Simulation summary

Formula	Symmetry	Functional	Reflectance (450 nm) [%]	Reflectance (550 nm) [%]	Reflectance (633 nm) [%]	Reflectance (650 nm) [%]
Pd$_2$PtSb	F$\bar{4}$3m, no. 216	r2SCAN meta-GGA	45	43	60	62
Y$_6$ZnS$_4$	Cmcm, no. 63	r2SCAN meta-GGA	33	50	59	59
Ta$_2$NbW$_3$Mo$_6$	Immm, no. 71	r2SCAN meta-GGA	55	52	57	59
Sr$_5$Zn$_4$Al	P4/mmm, no. 123	r2SCAN meta-GGA	62	62	60	59
Ni$_6$InAs	P4/mmm, no. 123	r2SCAN meta-GGA	49	65	70	71
Nb2RuGa3	P63/mmc	r2SCAN meta-GGA	50	51	53	54
Y$_2$CuGa$_2$Ge	P$\bar{6}$m2, no. 187	r2SCAN meta-GGA	38	44	47	48
Tl$_2$Po$_5$	C2/m, no. 12	r2SCAN+rVV10	54	53	59	59
SrCoPH	P4/nmm, no. 129	r2SCAN meta-GGA	28	30	36	36
MgRhIr$_2$	Imma, no. 74	r2SCAN meta-GGA	68	73	75	75
Sr$_2$Ca$_2$Mg	I4/mmm, no. 139	r2SCAN meta-GGA	46	57	66	69
Nb5B2S2	Cmce	r2SCAN meta-GGA	52	50	52	52
Nb4GeC2As	P-6m2	r2SCAN meta-GGA	49	52	53	55
LaIn$_2$Bi$_3$	Cmmm, no. 65	r2SCAN+rVV10	65	66	70	70
Ca$_2$Ir$_2$In$_3$	C2/m, no. 12	r2SCAN meta-GGA	46	46	52	53
Mn$_7$Co	Im$\bar{3}$m, no. 229	r2SCAN meta-GGA	41	43	44	42